First-principles data

The reaction [C4H10O2Si]H* + Ru(EtCp)2 → [C4H10O2Si]Ru(EtCp)* + EtCpH (Ru(EtCp)2 = bis(ethylcyclopentadienyl)ruthenium) at a full inhibitor layer of butyltrihydroxysilane (bound by Si(nBu)(OH)3 + H* → SiC4H11O2* + H2O; 2.8 per nm²), less one molecule per cell, on amorphous SiO2 surface with an OH density of 4.1 nm⁻² (1.45 nm² supercell) was studied in r2SCAN+rVV10 (remark: not checked against measurements; one patch of a glass that a learned potential made; the separated products may be too high; the slab has a lower form), where its reaction energy (from the separated reactants to the separated products) equals 1.80 eV.

The reaction [C5H14NSi]* + GaCl3 → Cl* + [C5H14NSi]GaCl2* at a full inhibitor layer of (dimethylamino)trimethylsilane (bound by SiMe3(NMe2) → SiC5H14N* + ½ H2; 2.0 per nm²) on bare Mo(110) surface (1.54 nm² supercell) was studied in r2SCAN+rVV10 (remark: not checked against measurements; other bonds change too), where its reaction energy (from the separated reactants to the adsorbed products) equals -4.28 eV.